formula	space group	case	functional	B_0 [GPa]	measured
LiNi4ZnGe2 (lithium nickel zinc germanide)	R-3m	-	DFT (r2SCAN)	156	-
NbOsSb (niobium osmium antimonide)	F-43m	-	r2SCAN+rVV10	201	-
KAgO (potassium silver oxide)	I4/mmm	-	r2SCAN+rVV10	36	-
TlAgTe2 (thallium silver telluride)	I-42d	spin-restricted	r2SCAN+rVV10	41	-
Na4SiSe4	P-421c	-	r2SCAN+rVV10	25	-
KLaZr2S6 (potassium lanthanum zirconium sulfide)	C2/m	-	DFT (r2SCAN)	24	-
MnTiO4 (manganese titanium oxide)	Pmmm	-	r2SCAN+U	237	-
intermetallic Re2TcRh2	R3m	-	DFT (r2SCAN)	330	-
MoGaB (molybdenum gallium boride)	Cmcm	-	DFT (r2SCAN)	226	-
HfTaC2 (hafnium tantalum carbide)	R-3m	-	DFT (r2SCAN)	294	-
L12 TaCo3	Pm-3m	-	DFT (r2SCAN)	251	-
B2NdO8Tc	C2	-	r2SCAN+rVV10	35	-
CrTiS2 (chromium titanium sulfide)	P-3m1	-	DFT-PBE	85	-
intermetallic Sr2Rh2Sn	Fdd2	-	DFT (r2SCAN)	51	-
Tl2MgSc4S8	P2/m	-	r2SCAN+rVV10	62	-
BaMo3O3N2	Pmna	-	DFT (r2SCAN)	230	-
Tl2Ge(BO3)2	R-3	-	r2SCAN+rVV10	36	-
AgReO4	I41/a	-	DFT (r2SCAN)	48	bulk modulus 31 GPa
Ce2CrN3	Immm	-	DFT-PBE	174	-
intermetallic Sc2Ni6Be11	R-3m	spin-restricted	DFT (r2SCAN)	143	-
Tl2Bi2S (thallium bismuth sulfide)	P-3m1	-	r2SCAN+rVV10	22	-
intermetallic HfCuSn	P6_3/mmc	-	DFT (r2SCAN)	111	-
KCoP (potassium cobalt phosphide)	P4/nmm	-	DFT (r2SCAN)	18	-
Rb2LiYF6 (rubidium lithium yttrium fluoride)	Fm-3m	-	DFT (r2SCAN)	44	-
B2HNb2Ru	P4/mbm	-	DFT (r2SCAN)	283	-
LiLuSi	P-62m	no spin	DFT (r2SCAN)	69	-
ScC6	R-3m	-	DFT (r2SCAN)	220	-
CuHf2N2 (copper hafnium nitride)	I4/mmm	spin-restricted	DFT (r2SCAN)	226	-
intermetallic Er3Mg2	I4/mmm	spin-restricted	DFT-PBE	42	-
intermetallic LaRh3	R-3m	-	DFT-PBE	146	-
U2O5 (uranium(V) oxide)	Cmmm	-	r2SCAN+rVV10	154	-
Ca2Co2Si (calcium cobalt silicide)	Immm	-	DFT (r2SCAN)	68	-